First-principles data

a single Ru adatom on Cu(100) with Mn in a quarter of its top layer / PBEsol (remark: functionals disagree on its spin; the added element's arrangement is assumed) / shortest interatomic distance to Mn at the equilibrium adsorption site (lowest in energy) 2.15 Å / height h at the preferred adsorption site, above the top atom of the clean surface 1.37 Å / net Bader charge at the lowest-energy adsorption site -0.25 e / magnitude of the adatom's Hirshfeld magnetic moment (spin only) at the lowest-energy site 0.12 μ_B
isolated Cu adatom on W(110) with 25% Mn in the top layer / PBEsol (remark: the added element's arrangement is assumed) / shortest interatomic distance to Mn at the equilibrium adsorption site (lowest in energy) 2.37 Å / height h at the preferred adsorption site, above the top atom of the clean surface 1.70 Å / net Bader charge at the lowest-energy adsorption site -0.24 e / magnitude of the adatom's Hirshfeld magnetic moment (spin only) at the lowest-energy site 0.04 μ_B